With PBEsol, we obtain for N_O (site 2 of 2) in tetragonal O3SrTi in P4/mmm (doped with 16.7% nitrogen and biaxially strained by +1% in the (001) plane) a M_tot per cell of 0.977 μ_B and a largest single-site spin moment (m_max) of 0.511 μ_B.
With rev-vdW-DF2, we obtain for Sb substituting for S in PbS in P63mc (1 in 18) (remark: doubtful) a M_tot per cell of 0.109 μ_B and a largest single-site spin moment (m_max) of 0.015 μ_B.
Calculations on a neutral Al vacancy (10-fold site) in Ca2Al3As3 in P4mm (32-atom cell) with PBEsol yield a D(E) averaged from about 0.4 eV below to about 0.4 eV above EF of 0.298 states/eV per atom.
Calculations on a (0001) slab of trigonal Cu2HfP2 in P-3m1 (6.1 Å slab) with PBE (remark: doubtful) yield an E_vac − EF of 4.14 eV.
With PW91, we obtain for a (100) slab of tetragonal HfO6RuSr2 in I4/m (5.6 Å slab) (remark: doubtful: it includes the strain energy of another functional's geometry) a surface formation energy of 1.26 J/m2.
Calculations on zinc blende CdS with PBE yield a longitudinal wave velocity of the polycrystalline aggregate of 4.062 km/s, a polycrystalline shear wave velocity of 1.890 km/s and a θD from the mean sound velocity of 213.2 K. Experimentally, CdS (P63mc) has a longitudinal speed of sound of 4.5 km/s (300 K) and a Debye temperature of 219 K. Experimentally, CdS (hexagonal, point group 6mm, P63mc) has a transverse speed of sound of 1800 m/s (single crystal, shear mode).
With r²SCAN, we obtain for orthorhombic ordered In0.25Al0.75As in Amm2 an atomic volume of 24.2 Å3/atom.
With PBE, we obtain for tetragonal Hf2NbO8Ti in I-4m2 a theoretical density of 8.255 g/cc, an avg. NN distance rNN of 2.155 Å, a cell parameter a of 5.008 Å, a lattice constant c of 10.04 Å, an average distance d_avg from Nb to the 8 nearest atoms of 2.147 Å and an average distance d_avg from Ti to the 8 nearest atoms of 2.155 Å.